low-density non-crystalline InGaZnO4 (mass density 5.24 g/cm³), O atom (bonded to 1 In, 1 Ga and 1 Zn; 3.87 Å from the defect) at interstitial H (charge -1; as H on metal; nearest metals In at 1.8 Å, In at 2.9 Å, Zn at 3.3 Å, In at 3.4 Å and Zn at 3.5 Å) | HSE06 on r²SCAN geometries (remark: such values missed their lab check; a learned potential made the glass; usually not the lowest form at this charge) | quadrupole coupling C_Q of ¹⁷O 3.71 MHz
a-InGaZnO (In:Ga:Zn = 5:1:3), O atom (neighbours Zn at 1.99 Å (which has 4 O), In at 2.13 Å (5 O), In at 2.15 Å (5 O), In at 2.19 Å (5 O); 2.43 Å from the defect) at an O vacancy holding one H (charge +1; as H on metal; the missing O was bonded to 3 In and 1 Zn; nearest metals In at 2.0 Å, In at 2.4 Å, In at 2.5 Å, Zn at 2.9 Å and In at 3.4 Å) | r²SCAN (remark: such values missed their lab check; a learned potential made the glass; the structure isn't a minimum in HSE06; the sign means little, as η is near 1) | quadrupole coupling C_Q of ¹⁷O 1.47 MHz | field-gradient asymmetry η 0.86
amorphous In-Ga-Zn oxide (In:Ga:Zn = 1:2:1), O atom (bonded to 1 In and 2 Ga at 1.85 to 2.13 Å), defect-free, quenched sample 3 | r²SCAN (remark: such values missed their lab check; a learned potential made the glass) | quadrupole coupling C_Q of ¹⁷O 4.38 MHz | field-gradient asymmetry η 0.85
a-InGaZnO (In:Ga:Zn = 2:1:3), O atom (bonded to 2 In and 1 Zn; to 3 In and 1 Zn without the defect; 2.79 Å from the defect) at an O vacancy (charge 0; the missing O was bonded to 1 In, 2 Ga and 1 Zn; nearest metals Ga at 1.5 Å, In at 1.9 Å, Zn at 2.0 Å, Ga at 2.4 Å and In at 3.2 Å) | r²SCAN (remark: such values missed their lab check; a learned potential made the glass) | quadrupole coupling C_Q of ¹⁷O 3.30 MHz | field-gradient asymmetry η 0.77
a-InGaZnO (In:Ga:Zn = 1:3:2), O atom (bonded to 1 In and 2 Ga; 3.77 Å from the defect) at an O vacancy (charge 0; the missing O was bonded to 3 Ga; nearest metals Ga at 1.4 Å, Ga at 1.7 Å, Ga at 2.1 Å, Ga at 3.5 Å and Ga at 3.5 Å) | r²SCAN (remark: such values missed their lab check; a learned potential made the glass) | quadrupole coupling C_Q of ¹⁷O 2.85 MHz | field-gradient asymmetry η 0.85
a-InGaZnO (In:Ga:Zn = 5:1:6), O atom (bonded to 1 In, 1 Ga and 2 Zn; 2.89 Å from the defect) at an O vacancy (charge 0; the missing O was bonded to 1 In, 1 Ga and 2 Zn; nearest metals Ga at 1.5 Å, In at 2.0 Å, Zn at 2.1 Å, Zn at 2.8 Å and Zn at 2.9 Å) | r²SCAN (remark: such values missed their lab check; a learned potential made the glass) | quadrupole coupling C_Q of ¹⁷O 4.17 MHz | field-gradient asymmetry η 0.81
a-In-Ga-O (cation ratio In:Ga = 1:1), O atom (bonded to 3 Ga at 1.81 to 2.04 Å), defect-free, quenched sample 3 | r²SCAN with semicore states (remark: such values missed their lab check; a learned potential made the glass) | quadrupole coupling C_Q of ¹⁷O 5.71 MHz
amorphous In-Ga-Zn oxide (In:Ga:Zn = 2:1:1), O atom (bonded to 2 In and 1 Ga at 1.91 to 2.09 Å), defect-free, quenched sample 1 | r²SCAN (remark: such values missed their lab check; a learned potential made the glass) | quadrupole coupling C_Q of ¹⁷O 4.45 MHz | field-gradient asymmetry η 0.41
a-Ga-Zn-O (cation ratio Ga:Zn = 1:2), O atom (bonded to 2 Ga and 2 Zn; 3.38 Å from the defect) at an O vacancy (charge 0; the missing O was bonded to 2 Ga and 2 Zn; nearest metals Ga at 1.6 Å, Ga at 1.7 Å, Zn at 2.6 Å, Zn at 2.8 Å and Zn at 3.3 Å) | HSE06 on r²SCAN geometries (remark: such values missed their lab check; a learned potential made the glass; includes a lasting rearrangement of the glass) | quadrupole coupling C_Q of ¹⁷O -2.63 MHz
a-Ga-Zn-O (cation ratio Ga:Zn = 1:1), O atom (bonded to 2 Ga and 1 Zn; 2.25 Å from the defect) at an O vacancy (charge +2; the missing O was bonded to 2 Ga and 2 Zn; nearest metals Ga at 1.8 Å, Ga at 2.4 Å, Zn at 2.5 Å, Zn at 2.8 Å and Zn at 2.8 Å) | LAK on r²SCAN geometries (remark: such values missed their lab check; a learned potential made the glass; includes a lasting rearrangement of the glass) | quadrupole coupling C_Q of ¹⁷O 6.21 MHz